formula, system, theory, remark, result
pristine Ir(111), "reaction aniline → C6H6N* + H* (by C-H scission), 1.02 nm² surface unit cell, gas-phase pressure of 10 Pa", transition-state theory on r2SCAN+rVV10, this method missed its lab check on sticking probabilities; with estimated vibrations, "log10 of the pre-exponential factor for the reaction from the adsorbed state in s⁻¹ at 250 °C 14.6; log k (base 10, k in s⁻¹) for the surface reaction from the adsorbed state at 250 °C 2.8"
decomposition of surface-bound SiH₃Br to surface-bound SiH₃ and bromine adatom on W(110), -, RPBE//rev-vdW-DF2, not checked against measurements, reaction energy at infinite separation of the adsorbed species -0.78 eV